Computed values

Calculations on an Al atom (bonded to 3 Cl, and to O of the surface) of intact adsorbed AlCl3 on bare monoclinic ZrO2(-111) (coverage 0.75 per nm²) with r2SCAN+rVV10 (remark: at best metastable, as a reacted form is lower) yield a minimum Al–Cl bond length of 2.10 Å, a max. Al-Cl bond distance of 2.20 Å, an adsorbate–substrate bond distance d(Al–O) of 1.74 Å and a height above the topmost non-hydrogen atom of the adsorbate-free surface of 1.6 Å.